Calculated properties

Q: What does r²SCAN give for BaGaSnH [P3m1]?
A: The highest polar longitudinal frequency is 1292 cm-1.

Q: What does r2SCAN+U and HSE06 give for Ni9O10 [P-1, #2]?
A: The highest polar longitudinal frequency is 626 cm-1.

Q: What does r²SCAN give for Ba2Nb5O9 [P4/mmm] (remark: may be too low, without LO-TO splitting)?
A: The highest phonon frequency is 674 cm-1.

Task: estimate the r2SCAN+U result for Ni2PdF8 [C2/m] (at 600 K).
Answer: lattice thermal conductivity 2.5 W/(m K), isotopically pure lattice thermal conductivity 2.5 W/(m K), lattice thermal conductivity in 100 nm grains 2.1 W/(m K), lattice thermal diffusivity 0.74 mm²/s, isochoric heat capacity 3.39 MJ/(m³ K) and heat capacity weighted anharmonic linewidth percent of frequency 7.3

Q: What does r2SCAN+U give for cubic perovskite CsMnF3?
A: The rms displacement along one axis at 0 K (Cs) is 0.041 Å, the rms displacement along one axis at 0 K (Mn) is 0.044 Å and the rms displacement along one axis at 0 K (F) is 0.067 Å.

Q: What does r²SCAN give for Li3GdP2 [P-3m1, #164]?
A: The isochoric specific heat at 298 K is 0.531 J/(g K).

Task: estimate the r²SCAN result for CsCl-type IrAl.
Answer: states at Fermi level with spin-orbit coupling 0.18 per eV per atom and cohesive energy with spin-orbit coupling 6.00 eV/atom

Q: What does r2SCAN+rVV10 give for Ba3MgUS6 [R-3c] (remark: without LO-TO splitting)?
A: The top optical phonon is 322 cm⁻¹.